formula & space group & functional & remark & formation energy from the elements [eV atom⁻¹] & measured \\
\hline
F6 K1 P1 & #225 & PBEsol & - & -2.8 & F6 K1 P1 (phase not stated): formation enthalpy = -2337 kJ/mol \\
ScMgAl & Imma & r2SCAN & - & -0.2 & - \\
F6 Ni1 V1 & #148 & PBEsol & not the ground state & -2.4 & - \\
Ir3 Rh1 Ta2 Ti2 & #69 & LDA & doubtful: it includes the strain energy of another functional's geometry & -0.7 & - \\
Al1 C1 Nb1 Sc2 & #123 & HSE06 & doubtful: it includes the strain energy of another functional's geometry & -0.6 & - \\
Be2CdZnSe2S2 & C2 & PBEsol & - & -0.8 & - \\
Ag2 Al1 Ga1 O4 & #82 & HSE06 & - & -1.6 & - \\
Au1 In1 Mg2 & #225 & PBEsol & - & -0.3 & - \\
Cl4 Cs2 I2 Th1 & #12 & r2SCAN & - & -2.3 & - \\
As2 Cu1 Sr2 Zn1 & #187 & WC & - & -0.7 & - \\
Cu2 Ge1 Ti1 & #123 & r2SCAN+rVV10 & - & -0.3 & - \\
Co2 Hf1 Si2 & #139 & LDA & doubtful: it includes the strain energy of another functional's geometry & -0.9 & - \\
Al1 O6 Sc3 & #148 & MACE-MPA-0 (machine-learned potential) & - & -3.6 & - \\
CsNaHgSe2 & I-4m2 & PBEsol+D3(BJ) & - & -0.9 & - \\
Co3 Ni1 Si4 & #146 & PBEsol & - & -0.7 & - \\
Ba1 Ge3 Pd1 & #107 & MS-B86bl & - & -0.6 & - \\
Au1 N1 Sn3 & #221 & r2SCAN & - & 0.6 & - \\
Al1 Cu1 Se2 & #84 & rVV10 & - & -0.5 & - \\
Pt4 Sn1 & #87 & TM & - & -0.3 & - \\
Mo1 Nb2 & #139 & r2SCAN & - & -0.1 & - \\
K1 O3 Zr1 & #12 & TM & - & -2.6 & - \\
vacancy-ordered double perovskite Cs2HfBr6 & - & LDA & doubtful: it includes the strain energy of another functional's geometry & -2.0 & formation enthalpy = -1793 kJ/mol (298 K) \\
Ge2 Ni1 Pt1 Zr2 & #160 & TPSS & - & -0.9 & - \\
palmierite-type Sr3V2O8 & - & HSE06 & - & -3.0 & - \\
Pd1 Ta3 & #65 & HSE06 & - & -0.2 & - \\
Ga1 Sr1 Zn1 & #44 & HSE06 & - & -0.4 & - \\
W7Cu & C2/m & PBEsol & - & 0.2 & - \\
Ca3 La3 Pd1 Pt2 Rh3 & #5 & PBEsol & doubtful: it relaxed to a cell whose proportions differ from the given one's by over 8% & -0.7 & - \\
Al2 Bi3 Ga1 & #31 & r2SCAN & - & 0.0 & - \\
Ag2 La1 Y3 & #123 & PBEsol & - & -0.2 & - \\
Ti2IrAl3 & R-3m & LDA & doubtful: it includes the strain energy of another functional's geometry & -0.6 & - \\
Cu2 S4 V1 & #111 & mBEEF & doubtful: it includes the strain energy of another functional's geometry & -0.5 & - \\